Computed values

cubic Ru [Fm$\bar{3}$m, No. 225], under (111)[$\bar{1}$$\bar{1}$2] shear, all other stress components relaxed / PBEsol / true shear stress τ at γ = 1.4%: 2.19 GPa / true shear stress τ at γ = 3.5%: 5.57 GPa / true shear stress τ at γ = 7%: 11.8 GPa
cubic RuSi [Pm$\bar{3}$m, No. 221], (110)[001] shear at a constant hydrostatic pressure of 4 GPa, other stress components relaxed, stress and strain relative to the hydrostatic state / RPBE (remark: past the first instability in r2SCAN) / true shear stress τ at γ = 35%: 15.8 GPa / true shear stress τ at γ = 38.5%: 15.7 GPa / true shear stress τ at γ = 42%: 15.4 GPa
Ge [Fd$\bar{3}$m, No. 227], ordered Ti-for-Ge substitution (1 per 16 Ge sites), electrically neutral F$\bar{4}$3m cell of Ge$_{15}$Ti, shear loading along [11$\bar{2}$] on (111), fully relaxed apart from the imposed shear / RPBE / true shear stress τ at γ = 18.4%: 3.60 GPa / true shear stress τ at γ = 19.7%: 3.67 GPa / true shear stress τ at γ = 20.4%: 3.67 GPa / true shear stress τ at γ = 20.7%: 3.64 GPa / true shear stress τ at γ = 21%: 3.40 GPa
Sn [I41/amd], white-tin-type structure, in shear on (010) along [001], other stresses relaxed / r2SCAN (remark: so low a stress is rough, and there may be a later peak) / true shear stress τ at γ = 7.9%: 1.42 GPa / true shear stress τ at γ = 8.8%: 1.03 GPa / true shear stress τ at γ = 10.5%: 0.95 GPa